Calculated properties

Formula; Space group; Method; Result
ZrTa4S8; P63/mmc; r²SCAN; "sunlight absorbed by an opaque piece 62 %; daylight through a 10 nm film 40 %; width of hyperbolic range 0.00 eV; mean interband ε2 from 800 to 2500 nm 7.7"
CrGaMnTa; No. 216; r²SCAN; "sunlight absorbed by an opaque piece 47 %; daylight through a 10 nm film 14 %; mean interband ε2 from 800 to 2500 nm 25"